Simulation summary

## rhombohedral GaYO3 (R-3), R-3 atomic arrangement with 71% mixed pairs
MACE-MPA-0 (machine-learned potential) results
relative energy vs. the R32 ordering with 71% heteroatomic pairs: -36.06 meV per atom

## GaAlO3 (R3)
DFT-PBE results
remark: doubtful: it includes the strain energy of another functional's geometry
relative energy vs. the R32 ordering with 71% heteroatomic pairs: -5.444 meV per atom